RhNiLaSbP (space group P4/nmm) / r²SCAN / shear modulus: 58.7 GPa / modulus of elasticity: 152 GPa / Poisson's ratio: 0.30 / ρ_calc: 8.11 g cm⁻³ / inverse volume compressibility: 125 GPa / universal anisotropy: 0.15
Au4In3Sn3 (space group P3m1) / r²SCAN / shear modulus: 17.4 GPa / modulus of elasticity: 48.5 GPa / Poisson's ratio: 0.40 / ρ_calc: 10.5 g cm⁻³ / inverse volume compressibility: 76.9 GPa / universal anisotropy: 0.69
Pd5La3 (space group P-62m) / r²SCAN / shear modulus: 25.3 GPa / modulus of elasticity: 69.5 GPa / Poisson's ratio: 0.37 / ρ_calc: 8.76 g cm⁻³ / inverse volume compressibility: 90.2 GPa / universal anisotropy: 0.05
Cr8W (space group I4/mmm) / r²SCAN / shear modulus: 122 GPa / modulus of elasticity: 276 GPa / Poisson's ratio: 0.13 / ρ_calc: 8.39 g cm⁻³ / inverse volume compressibility: 124 GPa / universal anisotropy: 0.18